antipolar orthorhombic (Pbca) Hf0.5Zr0.5O2 doped with 3.12 cat.% Sr, charge-compensated by oxygen vacancies on 1.56% of the O sites, -2% biaxial strain relative to the polar phase's (001) plane, lowest-energy orientation for this phase, one Zr16Hf15SrO63 SQS cell by r²SCAN (remark: not checked against measurements) → energy difference from the polar Pca2_1 film, E − E_film(Pca2_1) -42.9 meV per formula unit